Zr5SiSb2 (I4/mcm) by DFT (r2SCAN) (remark: metallic, and in good metals electrons carry most of the heat) → Pugh's ratio B/G 1.90, longitudinal sound velocity 5.39 km/s, transverse wave speed cT 2.99 km/s, Debye sound velocity vD 3.33 km/s, Debye characteristic temperature 360 K, minimum lattice thermal conductivity 0.83 W/m-K
Sr2Au2Sn (C2/c) by DFT (r2SCAN) → closest Au–Au contact distance 2.79 Å, NN Au–Sn separation 2.86 Å, NN Sr–Au separation 3.23 Å